hydroxylated (101) face of α-cristobalite SiO2 with 4.9 OH nm⁻² present as single silanols, band of the Si-O stretch of OH bonded to Si (mixed with the motion of the slab's own bonds; the lower in wavenumber of 2 such; one mode per cell) at the reacting site before the step O-HfCl3* + MeNH2 → O-HfCl2(NHMe)* + HCl (earlier: HfCl4 binds at O-H and loses Cl as HCl), cell area 1.6 nm²; GGA-PBEsol (remark: such values missed their lab check in r2SCAN+rVV10); harmonic normal-mode frequency 911 1/cm